Calculated properties

crystal	case	theory	remark	result
α-quartz SiO2(0001) with 9.7 geminal silanols per nm²	etch step (*O)SiF3 + CH2F2(g) → *OCH2F + SiF4(g) (CH2F2 breaking the last Si-O back bond; once the site has reacted with 1 HF), 1.44 nm² cell	r2SCAN+rVV10	-	shift in the out-of-plane dipole per cell relative to the pre-step surface (positive toward vacuum, after reaction and loss of any volatile product) 0.16 e Å
hydroxylated monoclinic HfO2(-111) with terminal and bridging OH densities of 2.3 and 2.3 nm⁻² respectively	band of the wag of CH2 bonded to two C (one mode per cell) at the reacting site after the step O-H* + Si(nPr)Cl3 → O-Si(nPr)Cl2* + HCl, simulation cell of 1.3 nm²	rev-vdW-DF2	not checked against measurements; the product may have lower forms	IR intensity per cell from the dynamic dipole normal to the surface 1.6 km/mol